Computed values

| Formula | Case | Functional | Remark | Result |
|---|---|---|---|---|
| otherwise H-covered Si(111) | band of the wag of PH2 bonded to Si (one mode per cell) at the reacting site after the step PH3(g) → PH2* + H* (at two neighbouring top atoms (bare Si and bare Si)), 1.2 nm² cell | r2SCAN+rVV10 | the product may have lower forms | band position (harmonic approximation) 633 cm⁻¹; vibrational wavenumber in the harmonic approximation with hydrogen exchanged for deuterium 490 cm⁻¹ |
| a-SiO2 with 4.1 surface OH sites per nm² | band of the bend of OH bonded to Si (mixed with the Si-O stretch of OH bonded to Si; the lower in wavenumber of 2 such; one mode per cell) at the reacting site before the step O-H* + O-SiCl3* → (O)2SiCl2* + HCl (earlier: SiCl4 binds at O-H and loses Cl as HCl), in-plane cell area of 1.5 nm² | r2SCAN+rVV10 | such values missed their lab check in r2SCAN+rVV10; one small patch, and a learned potential made the glass | band position (harmonic approximation) 975 cm⁻¹ |